La-substituted Pbca Hf0.5Zr0.5O2 (antipolar orthorhombic), La/(all cations) = 6.25%, compensating O vacancy site fraction = 1.56%, clamped to the polar phase's (111) plane at +3% biaxial strain, in its own lowest orientation, one quasi-random Hf15Zr15La2O63 cell; HSE06 on r2SCAN+rVV10 geometries (remark: not checked against measurements); calculated bandgap energy (counting any defect levels) 5.41 eV
amorphous HfO2 with 6.7 OH/nm², H2 adsorbed on a full inhibitor layer of butylphosphonic acid (bound by BuPO3H2 + OH* → PC4H10O3* + H2O; 3.3 per nm²), 1.19 nm² cell, gas at 10 Pa; transition-state theory on rev-vdW-DF2//r2SCAN+rVV10 (remark: r2SCAN+rVV10 missed its lab check on layers' densities and losses; one patch of a glass that a learned potential made); log10(equilibrium coverage) of the molecularly adsorbed species at 250 °C, as a fraction of sites and with reactions neglected -6.5
gaseous RuOF⁻, quintet, anion of: fluorooxoruthenium; ωB97X-D3(BJ) (remark: a ground state's spin is unsure); q_Hirshfeld(Ru) 0.13 e; q_Hirshfeld(O) -0.61 e; q_Hirshfeld(F) -0.51 e; Hirshfeld spin density on Ru 3.31; Hirshfeld spin density on O 0.59; Hirshfeld spin density on F 0.10
InGaZnO4 (P2/m), Cr_Ga center, with its cations ordered, net spin 2 μB at charge +1 and 3 μB at charge 0; DFT-r2SCAN (remark: from an extrapolated curve; such barriers missed their lab check, and real ones can be far lower); Marcus electron-capture barrier, q = +1 0.13 eV; ΔEb for hole capture, q = 0 (classical, from potential energy curves along the configuration coordinate) 0.03 eV; Marcus barrier height for hole trapping at the defect with charge 0 0.03 eV
c-BAs, Al_i center, charge +1, no free-carrier scattering, 1e20 defects/cm³; PBEsol (partly with r2SCAN force constants) + T-matrix and Boltzmann transport (remark: the same calculation in r2SCAN missed its lab check on dopants that give free carriers; rough, as its electronic state depends on the k-points; the force constants are rough); 200 K lattice thermal conductivity 185 W m⁻¹ K⁻¹; 400 K lattice thermal conductivity 102 W m⁻¹ K⁻¹; 600 K lattice thermal conductivity 77.9 W m⁻¹ K⁻¹
amorphous Al2O3 with 7.2 OH/nm², reaction O-[C6H15Si]* + MoCl5 → O-MoCl4* + [C6H15Si]Cl at a full inhibitor layer of butyl(dimethylamino)dimethylsilane (bound by SiMe2(nBu)(NMe2) + H* → SiC6H15* + C2H7N; 2.7 per nm²), 1.11 nm² cell; r2SCAN+rVV10 (remark: not checked against measurements; one patch of a glass that a learned potential made; the slab has a lower form); reaction energy from the separated reactants to the adsorbed products -0.20 eV
the aqueous cleavage of the Ge-Ge bond of GeH(GeH3)F-GeH3 (a cluster model of germanium) by HF, 3 further explicit waters, etchant at 1 mol/L, an alternative to the lowest path found, direct path with no adduct; ωB97M-V/C-PCM//B3LYP-D4 (remark: this method missed its lab check; ωB97M-V's barriers for Ge and SiGe are far above those from measured etch rates); ΔG‡(25 °C, largest rise from reactants or any earlier minimum) 164.3 kJ/mol
4H-SiC, (V_Si + F_i) complex, 4H polytype, charge -1, spin 1, on the hexagonal site of Si, about Cs symmetry, nucleus: F with 1 C at 1.43 Å, part of the defect, 2.41 Å from the atom with the most spin; r2SCAN on HSE06 geometries; atomic spin population (Voronoi partitioning) 0.083 electrons
wurtzite AlN (P63mc), (C_N + V_N) complex, charge -1, spin 1/2, about Cs symmetry, nucleus: Al with 4 N at 1.87 to 1.89 Å, 5.95 Å from the atom with the most spin; DFT-HSE06 (remark: the isotropic part lacks core polarization); principal ²⁷Al hyperfine coupling of smallest magnitude 18.4 MHz; intermediate-magnitude principal component of A(²⁷Al) 18.6 MHz; largest-magnitude principal component of A(²⁷Al) 23.6 MHz
otherwise clean germanium (001)-(2×1) surface, reaction H* + H* → H2(g) (recombinative desorption) at neighbouring atoms of two dimers in one row (Ge-H and Sn-H), 2.56 nm² cell; transition-state theory on RPBE//r2SCAN+rVV10 (remark: r2SCAN+rVV10 missed its lab check on barriers); log10 of k in 1/s for the activated step at a temperature of 300 °C 4.5; log10 of k in 1/s for the activated step at a temperature of 400 °C 5.8; log10 of k in 1/s for the activated step at a temperature of 500 °C 6.8
single Ru adatom at a square-microfaceted A step of Ru(0001) whose edge has Bi in every third site; DFT-PBEsol (remark: the same calculation in r2SCAN+rVV10 missed its lab check on metal adatoms; the adatom is metastable, as it's lower once it enters or rearranges the surface; functionals disagree on its spin; the added element's arrangement is assumed); adatom adsorption energy at the lower step edge, referenced to the isolated atom (negative if bound) -7.349 eV
Sr3Tl5 (Cmcm), r2SCAN structure, axes b < a < c; PBEsol + Boltzmann transport with a constant relaxation time (remark: the same calculation in r2SCAN missed its lab check on Hall coefficients for a constant mean free path; a component's sign depends on the scattering that is assumed); ordinary RH (B ∥ a, B → 0, 295 K) -2.29 ×10⁻¹⁰ m³/C; weak-field ordinary Hall coefficient at 295 K with the magnetic field along the b axis -2.93 ×10⁻¹⁰ m³/C; ordinary part of the weak-field Hall coefficient at 295 K for H//c (RH < 0 if electron-like) 0.710 ×10⁻¹⁰ m³/C; low-field ordinary Hall constant at 295 K, averaged over field directions (positive if hole-like) -1.50 ×10⁻¹⁰ m³/C